Calculated properties

- gaseous TeH(NEtMe), name: (ethylmethylamido)hydridotellurium: ωB97M-V//ωB97X-D3(BJ) Te 5p share of the extra electron's orbital in the fragmented anion 96 %, root-mean-square radius of the extra electron's orbital in the fragmented anion 1.8 Å
- gaseous Te(tBu)2, name: bis(tert-butyl)tellurium: ωB97M-V//ωB97X-D3(BJ) Te 5p share of the extra electron's orbital in the fragmented anion 95 %, root-mean-square radius of the extra electron's orbital in the fragmented anion 1.9 Å